DFT results

## Ge(100) (Fd$\bar{3}$m)/ErNiSb(100) (F$\bar{4}$3m) stack
r²SCAN+rVV10 results
work of separation W$_{sep}$: 1.83 J m-2
minimum atom–atom distance between film and substrate: 2.22 Å
potential step due to the interface dipole: 0.734 eV

## NbGe$_{2}$(0001) (P6$_{2}$22)/Cu(100) (Fm$\bar{3}$m) stack, lattice match 3
r²SCAN+rVV10 results
work of separation W$_{sep}$: 3.19 J m-2
minimum atom–atom distance between film and substrate: 2.43 Å
Φ(NbGe$_{2}$) − Φ(Cu): -0.196 eV

## Sn(100) on ZrO2(101) (tetragonal zirconia structure)
r²SCAN+rVV10 results
interface spacing: 2.36 Å

## In0.125Ga0.875As/Al0.75Ga0.25As0.75P0.25 on GaAs(001)
HSE06 with spin–orbit coupling results
conduction band offset (Al$_{0.75}$Ga$_{0.25}$As$_{0.75}$P$_{0.25}$ relative to In$_{0.125}$Ga$_{0.875}$As): 0.264 eV
valence band offset (In$_{0.125}$Ga$_{0.875}$As relative to Al$_{0.75}$Ga$_{0.25}$As$_{0.75}$P$_{0.25}$): 0.567 eV
computed band gap of In$_{0.125}$Ga$_{0.875}$As: 1.09 eV
computed band gap of Al$_{0.75}$Ga$_{0.25}$As$_{0.75}$P$_{0.25}$: 1.92 eV

## Cu$_{3}$FeS$_{4}$ [I$\bar{4}$2m, no. 121], (213) surface plane
r2SCAN results
E$_{surf}$: 0.62 J m-2

## CuNbO$_{3}$(110) (C2/m)/Y$_{2}$SiO$_{5}$(10$\bar{1}$) (C2/c) stack
r²SCAN+rVV10 with HSE06 band edges results
valence band offset (CuNbO$_{3}$ relative to Y$_{2}$SiO$_{5}$): 2.13 eV
conduction band offset (CuNbO$_{3}$ relative to Y$_{2}$SiO$_{5}$): -2.19 eV

## Ca$_{3}$SiO(110) (Pnma)/Pb$_{3}$O$_{4}$(110) (Pbam) stack
r²SCAN+rVV10 with HSE06 band edges results
valence band offset (Ca$_{3}$SiO relative to Pb$_{3}$O$_{4}$): 1.70 eV
conduction band offset (Ca$_{3}$SiO relative to Pb$_{3}$O$_{4}$): 0.509 eV

## Hf3W on amorphous ZrO2
r2SCAN results
remark: a learned potential made the glass; this method failed a lab check: effective work function on HfO₂
gate electrode EWF: 3.74 eV